Computed values

zirconium disulphide, Se replacing S (SeS) in a sheet, doped with 3.12% selenium by MS0 -> ionization potential 6.8 eV
Sr2CeO4 (Pbam), (100) surface, 12.1 Å film by HSE06 hybrid DFT -> ionization potential 5.9 eV
WSTe (Pmma), two-dimensional structure, 3-layer-thick film by HSE06+D3 -> ionization potential 5.2 eV
Tl2HgGeTe4(100) (I-42m), 12.5 Å thin film by AM05 -> ionization potential 5.0 eV
CaSn2Te3(11-20) (P-3m1), 6.7 Å thin film by DFT (PBEsol) -> ionization potential 4.1 eV
MgCd4S5 (I-4m2), (100) surface, 6.2 Å film by r2SCAN meta-GGA -> ionization potential 6.1 eV
Sc4C2SbTe(11-20) (P-6m2), 6.9 Å thin film by r2SCAN meta-GGA -> ionization potential 4.2 eV
monoclinic aluminum orthoniobate(001), 18.5 Å thin film by HSE06@PBE -> ionization potential 8.1 eV
Ge4SeSTe2, two-dimensional structure by DFT (PBEsol) (remark: doubtful) -> ionization potential 4.2 eV
Pb4SnSe2Te3 (Imm2), (010) surface, 9.5 Å film by DFT-LDA -> ionization potential 4.8 eV
K2CaBr4, (100) film, about 12 Å thick (on the ordered crystal's own axes), with I for the outermost Br by DFT (PBEsol) -> ionization potential 5.9 eV
Zn2OS(110) (I-42d), 3.5 Å thin film by HSE12 -> ionization potential 7.4 eV
strontium dioxide(100) (Immm), 14.7 Å thin film by HLE17 -> ionization potential 4.7 eV
Ga2TeSe, neutral Se vacancy defect (VSe) in a sheet, 32-site supercell by DFT-LDA -> ionization potential 5.5 eV
CaCuAs (I41md), (110) surface, 5.8 Å film by HSEsol+SOC (remark: doubtful: this k-mesh is coarse for a metal) -> ionization potential 4.3 eV
Rb2MgCl2I2(100) (I4/mmm), 7.6 Å thin film by mBEEF -> ionization potential 5.7 eV